Computed values

With LAK, we obtain for Fe3 Ni1 Si4 (R3) (at a pressure of 7.5 GPa) an average volume per atom of 10.7 Å³/atom.

With HSE06 hybrid DFT, we obtain for Ba3Ag2Bi4 (C2/m) an average volume per atom of 35.9 Å³/atom.